crystal, system, theory, remark, result
180° domain wall of (010) orientation in Hf0.750Ti0.250O2 in its polar orthorhombic Pca2_1 structure, "with the tetragonal pattern kept and the polar layers in register, one random arrangement of 216 sites", LDA on r2SCAN+rVV10 geometries, not checked against measurements, "γDW 369 mJ/m²; mean barrier for the wall to move one step, held flat (with oxygen staying in its cation tetrahedron) 198 mJ/m²"
dissociation of MoCl3I into MoCl3 and I in the gas phase, -, PBE0-D3(BJ)//ωB97X-D3(BJ), not checked against measurements, 0 K bond dissociation energy 2.20 eV
phenol adsorbed on bare TiN(100), "coverage 0.86 per nm², intact", r2SCAN+rVV10, -, "Q_Bader(adsorbate), net -0.08 e; change in surface work function due to the adsorbate -0.15 eV"
clean W(110), "reaction [C2H5O]* + Hf(NMe2)4 → NMe2* + [C2H5O]Hf(NMe2)3 (Hf(NMe2)4 = tetrakis(dimethylamido)hafnium) at a full inhibitor layer of ethanol (bound by EtOH → C2H5O* + ½ H2; 6.7 per nm²), 1.48 nm² cell", optB88-vdW//r2SCAN+rVV10, not checked against measurements; the separated products may be too high, net reaction energy with reactants and products at infinite separation 1.05 eV